First-principles data

Ge1 Ni7 (Fm-3m, no. 225) / PBEsol+DMFT / maximum long-time d-shell magnetic moment in the paramagnetic phase 0.278 μ_B / max. instantaneous d moment 1.044 μ_B / quasiparticle mass enhancement 1.951
Ti2Ag (I4/mmm), -1.5% uniaxial strain along [001] / PBEsol+DMFT / maximum long-time d-shell magnetic moment in the paramagnetic phase 0.097 μ_B / max. instantaneous d moment 1.679 μ_B / quasiparticle mass enhancement 1.168
O1 Ti2 Zr1 (Cmmm, no. 65) / PBEsol+DMFT / maximum long-time d-shell magnetic moment in the paramagnetic phase 0.091 μ_B / max. instantaneous d moment 1.593 μ_B / quasiparticle mass enhancement 1.139
Cr1 Ru1 V1 Zr1 (P4mm, no. 99) / PBEsol+DMFT / maximum long-time d-shell magnetic moment in the paramagnetic phase 0.596 μ_B / max. instantaneous d moment 2.125 μ_B / quasiparticle mass enhancement 1.433
Au1 Ni7 (Fm-3m, no. 225) / PBEsol+DMFT / maximum long-time d-shell magnetic moment in the paramagnetic phase 0.409 μ_B / max. instantaneous d moment 1.044 μ_B / quasiparticle mass enhancement 2.548
Ge1 Mo1 (P213, no. 198) / PBEsol+DMFT / maximum long-time d-shell magnetic moment in the paramagnetic phase 0.157 μ_B / max. instantaneous d moment 1.770 μ_B / quasiparticle mass enhancement 1.141
As1 C2 P3 V4 (Pm, no. 6) / PBEsol+DMFT / maximum long-time d-shell magnetic moment in the paramagnetic phase 0.113 μ_B / max. instantaneous d moment 1.774 μ_B / quasiparticle mass enhancement 1.138
Al1 Co1 Ni1 Ti1 (F-43m, no. 216) / PBEsol+DMFT / maximum long-time d-shell magnetic moment in the paramagnetic phase 0.384 μ_B / max. instantaneous d moment 1.592 μ_B / quasiparticle mass enhancement 1.522
Pd2 Ta1 V1 (P4mm, no. 99) / PBEsol+DMFT / maximum long-time d-shell magnetic moment in the paramagnetic phase 0.600 μ_B / max. instantaneous d moment 1.982 μ_B / quasiparticle mass enhancement 1.445
B1 N3 Ti4 (Pm-3m, no. 221), same cell size and shape as Hf4BN3 / PBEsol+DMFT / maximum long-time d-shell magnetic moment in the paramagnetic phase 0.258 μ_B / max. instantaneous d moment 1.483 μ_B / quasiparticle mass enhancement 1.259
C1 N4 Ta3 Ti2 (P3m1, no. 156) / PBEsol+DMFT / maximum long-time d-shell magnetic moment in the paramagnetic phase 0.240 μ_B / max. instantaneous d moment 1.444 μ_B / quasiparticle mass enhancement 1.188
L12 PtNi3 (Pm-3m, no. 221) / PBEsol+DMFT / maximum long-time d-shell magnetic moment in the paramagnetic phase 0.324 μ_B / max. instantaneous d moment 1.056 μ_B / quasiparticle mass enhancement 2.003
γ-Ni2SiO4, biaxial ε_∥ = -1.6%, (110) plane / PBEsol+DMFT / maximum long-time d-shell magnetic moment in the paramagnetic phase 1.874 μ_B / max. instantaneous d moment 1.907 μ_B
P1 V1 (I41md, no. 109) / PBEsol+DMFT / maximum long-time d-shell magnetic moment in the paramagnetic phase 0.030 μ_B / max. instantaneous d moment 1.825 μ_B / quasiparticle mass enhancement 1.194
Fe2 Gd2 Mn1 (Immm, no. 71), at 7.5 gigapascals / PBEsol+DMFT / maximum long-time d-shell magnetic moment in the paramagnetic phase 0.554 μ_B / max. instantaneous d moment 2.119 μ_B / quasiparticle mass enhancement 1.632
Ge1 Ru5 (P2/m, no. 10) / PBEsol+DMFT / maximum long-time d-shell magnetic moment in the paramagnetic phase 0.241 μ_B / max. instantaneous d moment 1.581 μ_B / quasiparticle mass enhancement 1.232
Co2 Ga3 Hg1 Ni2 (Fmmm, no. 69) / PBEsol+DMFT / maximum long-time d-shell magnetic moment in the paramagnetic phase 0.422 μ_B / max. instantaneous d moment 1.429 μ_B / quasiparticle mass enhancement 1.661
Cl2 F2 Nb1 (P2/c, no. 13), at 4.5 gigapascals / PBEsol+DMFT / maximum long-time d-shell magnetic moment in the paramagnetic phase 0.921 μ_B / max. instantaneous d moment 1.501 μ_B
Pt3 Se2 Te6 V1 (P3m1, no. 156) / PBEsol+DMFT / maximum long-time d-shell magnetic moment in the paramagnetic phase 0.987 μ_B / max. instantaneous d moment 2.132 μ_B / quasiparticle mass enhancement 1.438
L10 MnPd, biaxial ε_∥ = +0.5%, (001) plane / PBEsol+DMFT / maximum long-time d-shell magnetic moment in the paramagnetic phase 3.975 μ_B / max. instantaneous d moment 4.056 μ_B
Au2 Mo3 V3 (R32, no. 155), same cell size and shape as V3Mo3Ni2 / PBEsol+DMFT / maximum long-time d-shell magnetic moment in the paramagnetic phase 0.363 μ_B / max. instantaneous d moment 1.877 μ_B / quasiparticle mass enhancement 1.312
Fe3 Zn1 (Pm-3m, no. 221) / PBEsol+DMFT / maximum long-time d-shell magnetic moment in the paramagnetic phase 1.898 μ_B / max. instantaneous d moment 2.381 μ_B
Fe5 Ga1 (Cmmm, no. 65), biaxial ε_∥ = -1.6%, (001) plane / PBEsol+DMFT / maximum long-time d-shell magnetic moment in the paramagnetic phase 2.158 μ_B / max. instantaneous d moment 2.526 μ_B
cubic perovskite PbMoO3 / PBEsol+DMFT / maximum long-time d-shell magnetic moment in the paramagnetic phase 0.551 μ_B / max. instantaneous d moment 1.779 μ_B / quasiparticle mass enhancement 1.548